First-principles data

When a (011) slab of Sc6CAs2 [No. 14] is calculated with r2SCAN, the electron work function is 3.50 eV.
When a (211) slab of A15 V3Ge [No. 223] is calculated with r2SCAN, the electron work function is 3.99 eV.
We ran r2SCAN on a (203) slab of MgHf2N3 [No. 62] and found that its electron work function is 2.06 eV.
We ran r²SCAN+rVV10 on the (010) surface of Fe3Co7 [C2/m] and found that its electron work function is 4.93 eV.
When the (105) surface of Ba2MnZn2As2O2 [I4/mmm] is calculated with r2SCAN, the electron work function is 2.52 eV.
We ran r2SCAN on a (0001) slab of Nb5Ge3C [No. 193] and found that its electron work function is 3.70 eV.
When a (40-3) slab of Fe8Al2Ge [No. 12] is calculated with r2SCAN, the electron work function is 4.59 eV.
When the (10-13) surface of Hf3MoZn2 [P-3m1] is calculated with r2SCAN, the electron work function is 3.71 eV.
When a (114) slab of MnSn4 [No. 139] is calculated with r²SCAN+rVV10, the electron work function is 4.33 eV.
We ran r2SCAN on a (310) slab of Mn4RuAl5 [No. 83] and found that its electron work function is 4.58 eV.
We ran r2SCAN on the (131) surface of TmNiSi2 [Cmcm] (no spin) and found that its electron work function is 4.15 eV.
When a (10-14) slab of GdCdSn [No. 194] is calculated with r2SCAN, the electron work function is 4.04 eV.